Compound & System & Functional & Remark & Result \\
\hline
gaseous TiCl2(dmp) & name: dichloro(3-dimethylaminopropyl)titanium & ωB97M-V//ωB97X-D3(BJ) & not checked against measurements & adiabatic electron affinity 0.87 eV \\
gaseous YCl3(NCMe) & name: (acetonitrile)trichloroyttrium & PBE0-D3(BJ)//ωB97X-D3(BJ) & not checked against measurements & adiabatic electron affinity (the anion is rearranged) 1.55 eV; anion vertical detachment energy (the anion is rearranged) 3.54 eV \\
gaseous TaOBr & name: bromooxotantalum & PBE0-D3(BJ)//ωB97X-D3(BJ) & not checked against measurements; a ground state's spin is unsure; lacks much of the ion's spin-orbit lowering & adiabatic electron affinity 1.75 eV \\
gaseous Sn(MeCp) & name: (methylcyclopentadienyl)tin & ωB97M-V//ωB97X-D3(BJ) & not checked against measurements & adiabatic electron affinity (the anion is rearranged) 0.76 eV \\
gaseous Cr(CO)4(SMe2) & name: tetracarbonyl(dimethyl sulfide)chromium & B2GP-PLYP-D3(BJ)//ωB97X-D3(BJ) & not checked against measurements; spin-contaminated; this method's vertical and adiabatic electronic energies are in an impossible order, so at least one is poor & adiabatic electron affinity 0.89 eV \\
gaseous W(CO)5 & name: pentacarbonyltungsten & PBE0-D3(BJ)//ωB97X-D3(BJ) & - & adiabatic electron affinity 2.26 eV \\
gaseous Mo(MeCp) & name: (methylcyclopentadienyl)molybdenum & PBE0-D3(BJ)//ωB97X-D3(BJ) & - & adiabatic electron affinity 0.95 eV \\
gaseous TaCl2(OH) & name: dichloro(hydroxo)tantalum & ωB97M-V//ωB97X-D3(BJ) & not checked against measurements; a ground state's spin is unsure; spin-contaminated & adiabatic electron affinity (the anion is rearranged) 0.88 eV \\
gaseous Hf(SiH3)(NMe2)3 & name: tris(dimethylamido)(silyl)hafnium & PBE0-D3(BJ)//ωB97X-D3(BJ) & not checked against measurements; the ion is at best metastable; a dipole-bound anion wouldn't show in this basis & adiabatic electron affinity -0.18 eV \\
gaseous CoCp(NMe3) & name: (cyclopentadienyl)(trimethylamine)cobalt & r2SCAN-D4//ωB97X-D3(BJ) & not checked against measurements; the ion is at best metastable; a dipole-bound anion wouldn't show in this basis & adiabatic electron affinity (the anion is in loosely held pieces) -0.44 eV \\
gaseous MnCp(CO)(SMe2) & name: carbonyl(cyclopentadienyl)(dimethyl sulfide)manganese & r2SCAN-D4//ωB97X-D3(BJ) & not checked against measurements; a ground state's spin is unsure & adiabatic electron affinity (the anion is in loosely held pieces) 0.25 eV; anion vertical detachment energy (the anion is in loosely held pieces) 1.38 eV \\
gaseous V(SiH3)3 & name: tris(silyl)vanadium & r2SCAN-D4//ωB97X-D3(BJ) & not checked against measurements & adiabatic electron affinity (the anion is rearranged) 2.43 eV; anion vertical detachment energy (the anion is rearranged) 3.00 eV \\
gaseous Ni(CO)3(PMe3) & name: tricarbonyl(trimethylphosphine)nickel & PBE0-D3(BJ)//ωB97X-D3(BJ) & not checked against measurements; the double hybrid and the other functionals disagree; the ion is at best metastable; a dipole-bound anion wouldn't show in this basis & adiabatic electron affinity (the anion is in loosely held pieces) 0.07 eV \\
gaseous MnH & name: manganese monohydride & r2SCAN-D4//ωB97X-D3(BJ) & a ground state's spin is unsure & adiabatic electron affinity 0.72 eV \\
gaseous ZrO & name: zirconium monoxide & B2GP-PLYP-D3(BJ)//ωB97X-D3(BJ) & this method's mean absolute error is over its lab check's limit; a ground state's spin is unsure & adiabatic electron affinity 1.08 eV \\
gaseous Sn(dmae) & name: (2-dimethylaminoethoxo)tin & ωB97M-V//ωB97X-D3(BJ) & not checked against measurements & adiabatic electron affinity (the anion is rearranged) 0.29 eV \\
gaseous BCl2(NiPr2) & name: dichloro(diisopropylamino)borane & ωB97M-V//ωB97X-D3(BJ) & not checked against measurements; the ion is at best metastable; a dipole-bound anion wouldn't show in this basis & adiabatic electron affinity -0.64 eV \\
gaseous Pt(C2Me2)(CO) & name: (2-butyne)(carbonyl)platinum & ωB97M-V//ωB97X-D3(BJ) & not checked against measurements & adiabatic electron affinity 0.66 eV \\
gaseous WO2 & name: tungsten dioxide & ωB97M-V//ωB97X-D3(BJ) & spin-contaminated & adiabatic electron affinity 2.18 eV \\
gaseous CuBr & name: copper monobromide & PBE0-D3(BJ)//ωB97X-D3(BJ) & - & adiabatic electron affinity 1.42 eV \\